Calculated properties

With r²SCAN+rVV10, we obtain for a C atom (bonded to 2 H, C and B; one of 3 alike) of gaseous triethylborane (BEt3) (isolated molecule) a bond length d(C-H) of 1.10 angstrom, a C-C bond distance of 1.53 angstrom and a bond length d(C-B) of 1.57 angstrom.

Calculations on CH3CHCH2 on N-terminated ε-TaN(10-11) with RPBE//rev-vdW-DF2 (remark: the same calculation in rev-vdW-DF2 missed its lab check on binding energies) yield a harmonic Gibbs free energy of adsorption at 10 Pa and 200 °C of 0.40 eV, a harmonic Gibbs free energy of adsorption at 10 Pa and 300 °C of 0.68 eV and a harmonic Gibbs free energy of adsorption at 10 Pa and 400 °C of 0.96 eV.

Calculations on Si-terminated TaSi2(10-12) with one Ta atom 1.2 Å below the surface replaced by Sb (Sb relaxes off the site) with rev-vdW-DF2 yield a Δz of Sb from the topmost clean-surface atoms (positive outward) of 0.26 angstrom, an off-site displacement of Sb of 1.72 angstrom, a r(Sb–nearest Si) of 2.66 angstrom, a r(Sb–nearest Ta) of 2.98 angstrom, a QTAIM charge of Sb of 0.01 e and a largest host-lattice atomic displacement u_max of 0.99 angstrom.

With HSE06 on r²SCAN geometries, we obtain for an O atom (bonded to 1 Ga and 2 Zn; 3.84 Å from the defect) at an O vacancy (charge +2; the missing O was bonded to 1 Ga and 2 Zn; nearest metals Zn at 1.9 Å, Ga at 2.4 Å, Zn at 2.5 Å, Ga at 2.8 Å and Zn at 3.6 Å) in In-Ga-Zn oxide (amorphous, 1:3:6 metal atomic ratio) (remark: such values missed their lab check; a learned potential made the glass) a ¹⁷O QCC (C_Q) of 4.68 MHz.

Calculations on an O atom (bonded to 2 Ga and 2 Zn; 3.49 Å from the defect) at an O vacancy (charge +2; the missing O was bonded to 1 Ga and 2 Zn; nearest metals Zn at 2.6 Å, Zn at 2.8 Å, Zn at 2.9 Å, Ga at 2.9 Å and Ga at 3.5 Å) in amorphous-phase InGaZnO4 with HSE06 on r²SCAN geometries (remark: such values missed their lab check; a learned potential made the glass) yield a ¹⁷O QCC (C_Q) of 3.43 MHz.

With r²SCAN-D4/SMD//B3LYP-D4, we obtain for aqueous-phase scission of the indium–phosphorus bond in InCl2(H2O)-PH2 (a molecular model for InP) by HCl (3 further explicit waters, etchant at 1 mol/L, its parts already together, a path on which the metal first binds the new group) (remark: this method missed its lab check; the change with temperature is unreliable; the metal has fewer neighbors than in many solids, so may react far more easily than its film; the metal may hold too few waters; ωB97M-V's barriers on metals are below measured ones) a lg(k/s⁻¹) per bond from Eyring theory at 80 °C and c(preassociated etchant) = 1 mol/L of 6.8.

Calculations on the gas-phase dissociative electron attachment e⁻ + WO2Br2 → WO2Br⁻ + Br with B2GP-PLYP-D3(BJ)//ωB97X-D3(BJ) (remark: not checked against measurements) yield a thermochemical threshold at 0 K of 1.65 eV.

Calculations on tungsten on the gallium site near the interface of a-HfO2 on a-InGa3Zn2O8 (1.5 Å into the amorphous InGa3Zn2O8 from interface 1) with r²SCAN (remark: one site in one model; one charge is only metastable; includes a wider rearrangement of the stack; the same calculation in HSE06 missed its lab check) yield a (+2/+1) charge transition level above the VBM of amorphous InGa3Zn2O8 of 3.21 eV.

With optB88-vdW//rev-vdW-DF2, we obtain for the dissociation of adsorbed CHC into adsorbed C2 and H on the Al/Sc-terminated Al3Sc(111) surface (remark: the same calculation in rev-vdW-DF2 missed its lab check; the surface itself rearranges) a reaction barrier measured from the adsorbed reactant of 0.89 eV.

Calculations on HfO2:Ti (25 cat%) in the monoclinic P21/c phase (stress-free, one quasi-random Hf24Ti8O64 cell) with r²SCAN+rVV10 yield an ECN(Ti) of 6.0, a mean bond distance of Ti to its bonded neighbours of 2.007 angstrom, an ECN(Hf) of 6.7, a mean bond distance of Hf to its bonded neighbours of 2.116 angstrom, an ECN(O) of 3.3 and a mean bond distance of O to its bonded neighbours of 2.089 angstrom.

With GGA-PBEsol, we obtain for the band of the antisymmetric deformation of SiH3 bonded to Ge (2 modes per cell) at the reacting site after the step SiH4(g) → SiH3* + H* (at the two atoms of one dimer (bare Ge and bare Ge)) on (2×1) Si(001) with H termination everywhere else (2.4 nm² cell) (remark: not checked against measurements; the product may have lower forms) an IR band intensity per simulation cell (electric field along the surface normal) of 1.3 km/mol.

With CCSD(T)//ωB97X-D3(BJ), we obtain for the gas-phase dissociative electron attachment e⁻ + MoO2I2 → MoO2I + I⁻ (remark: not checked against measurements; some of this molecule's thresholds have a large triples correction) a thermochemical threshold at 0 K of -0.07 eV.

Calculations on the bond scission of adsorbed SiHF2 that gives SiF2* and H* on molybdenum (321) with rev-vdW-DF2 yield a stretched Si-H bond length in the TS geometry (bond breaking) of 2.08 angstrom, a TS imaginary mode frequency with a frozen slab (absolute value) of 617 cm^-1, a net QTAIM charge on the adsorbate in the transition state of -0.81 e and a zero-point energy correction to the forward activation energy of -0.07 eV.

With DD-r²SCAN, we obtain for a Cr-on-Ga substitution in wurtzite GaN (No. 186) (in its lowest form at each charge) (remark: not checked against measurements) an algebraically smallest eigenvalue of Pij, the elastic dipole tensor, in the 0 charge state (positive if the crystal expands) of -0.7 eV, a second-largest principal component of the elastic dipole tensor for charge state 0 (positive if the defect expands the lattice) of 1.2 eV and a highest principal component of the elastic dipole tensor, P_max (charge state 0, positive for expansion of the host) of 5.2 eV.

With HSE, we obtain for a H interstitial in cubic InP (No. 216) (net spin 1 μB at charge 0 and 0 μB at charge -1, in a metastable form at charge 0) (remark: one charge is never the lowest (negative U); such barriers missed their lab check, and real ones can be far lower) a classical barrier for electron capture at charge state 0 (configuration-coordinate diagram) of 0.11 eV, a Marcus barrier for electron capture in charge state 0 of 0.08 eV and a non-radiative hole-capture barrier by Marcus theory, starting from charge state -1 of 0.00 eV.

Calculations on a Si interstitial in hexagonal BN (with the pure elements as reservoirs) with r²SCAN+rVV10 with HSE06 band edges (remark: a lower state may be missing; not checked against measurements) yield a formation energy for EF in the middle of the band gap of 6.49 eV and a q minimizing the formation energy E_f(q) at EF = Eg/2 above the VBM of 0.00 e.